Computed values

- orthorhombic InPS3 (Immm): PET-OMAD-S (machine-learned potential) (remark: without LO-TO splitting) maximum zone-center phonon frequency (no LO-TO splitting) 624 cm⁻¹